First-principles data

Calculations on nucleophilic cleavage of the Si–Cl bond in Si(SiH3)3–Cl (a cluster model for Si following a halogen etch) by the F⁻ anion in aqueous media (plus 2 explicit H2O, etchant conc. 1 M, proceeding associatively) with DLPNO-CCSD(T)/CBS//B3LYP-D4 plus ωB97M-V/SMD solvation (remark: this method missed its lab check; no saddle was found, so a constrained structure stands in for it) yield a Gibbs energy of the second transition state relative to the separated reactants (Si-Cl breaks, 25 °C) of -33.3 kJ/mol.